Be3ZnO3Se (space group Pm), +0.75% uniaxial strain along [100] | HSE06@PBE | calculated energy band gap 1.25 eV
MgGeO$_{2}$ (space group Pm, #6) | DFT-r2SCAN (remark: doubtful: it includes the strain energy of another functional's geometry) | formation enthalpy -1.90 eV atom⁻¹
rutile (TiO$_{2}$), +3% (110) biaxial strain, out-of-plane dimension fixed | vdW-DF2 | calculated energy band gap 1.57 eV; vs experiment: unstrained TiO2 (rutile, P42/mnm): band gap 3.0 eV
InB$_{3}$N$_{3}$Sb (space group Pmm2, #25) | PBE+D3(BJ) | cell parameter a 2.641 Å | b 6.786 Å | c-axis lattice parameter 8.698 Å | crystal density 3.313 g cm⁻³ | average nearest-neighbor distance 1.599 Å | shortest In–neighbor distance in the first coordination shell 2.250 Å
rutile IrO$_{2}$, -4.5% [001] uniaxial strain | DFT (LDA) | N(E) within ~0.2 eV of E$_{F}$ 0.474 states/eV per atom
PbSn4Se5 (space group I4/mmm) | DFT-PBEsol | volume 26.6 Å³/atom
CuO (space group P4$_{2}$/mmc, #131), biaxially strained by -3% in the (001) plane | DFT-PBE (remark: doubtful) | mean in-plane stress (negative in compression) -5.691 GPa
Ti$_{2}$ZrHf$_{3}$N$_{6}$ (space group Pm, #6) | PET-OMAD-S (machine-learned potential) (remark: without LO-TO splitting) | highest optical phonon frequency at Γ 589 cm^-1
Al$_{2}$Ga$_{2}$GeO$_{8}$ (space group Cm, #8), biaxially strained by +0.8% in the (001) plane | SevenNet-l3i5 (machine-learned potential) | strain energy E$_{s}$ 1.399 meV per atom | mean in-plane stress (negative in compression) 2.595 GPa
AlGaSc$_{2}$Se$_{6}$ (space group R3, #146) | MACE-MPA-0 (machine-learned potential) | incompressibility 47 GPa
BiSnSbTe$_{4}$, sheet | DFT-PBEsol | EA 4.50 eV
ordered Ba<sub>0.5</sub>Sr<sub>0.5</sub>SnSe<sub>3</sub> (space group Imm2, #44) | DFT-PBEsol (remark: without LO-TO splitting) | highest optical phonon frequency at Γ 203 cm^-1